NaScS2 (space group P-3m1) / OFR2 / electron effective mass: 0.92 m_e
SSb4SeTe4 (space group Cm) / r2SCAN+D3(BJ) / electron effective mass: 0.14 m_e
Ga$_{3}$Al$_{4}$As$_{7}$ (space group R3m) / LDA / electron effective mass: 0.06 m_e
YGeTe$_{3}$ (space group P$\bar{3}$1m) / HSE06+D3(BJ) / electron effective mass: 0.39 m_e